DFT results

Task: estimate the RPBE on rescaled PBEsol geometries result for the Ni impurity on the (111) surface of Rh in Fm$\bar{3}$m (vicinal (332) face without reconstruction, 12.3 Å terraces separated by close-packed B ledges (triangular microfacets), one Ni solute per 8.0 Å of ledge, replacing an outermost-layer Rh atom at the centre of the terrace).
Answer: local magnetic moment on Ni 0.1 μ_B

Task: estimate the r²SCAN result for Ni$_{i}$ migration in Zr in P6$_{3}$/mmc.
Answer: m_Ni, lowest-energy state 0.0 μ_B, relaxation volume in the lowest-energy state 13.6 Å^3 and d$_{min}$(Ni-Zr) in the lowest-energy configuration 2.39 Å

Task: estimate the r²SCAN result for Ni on Cu's site in Cu in Fm-3m (108-site supercell).
Answer: local magnetic moment on Ni 0.00 μ_B